We ran r²SCAN on a Ga atom (bonded to 4 O; 2.63 Å from the defect) at interstitial H (charge -1; as H on metal; nearest metals Ga at 1.5 Å, Ga at 2.6 Å, Ga at 2.9 Å, In at 2.9 Å and In at 3.3 Å) in amorphous In-Ga oxide (In:Ga = 2:1) (remark: not checked against measurements; a learned potential made the glass; usually not the lowest form at this charge; includes a lasting rearrangement of the glass; without the cell's charged background, about 0.2 eV higher per unit of positive charge; with the core hole its sign may differ) and found that its Ga 1s XPS binding energy shift (initial-state approximation) referenced to the mean of all Ga sites in the defect-free film is -0.31 eV and its Ga 1s BE shift (initial state only, same atom, defective minus pristine) is -0.19 eV.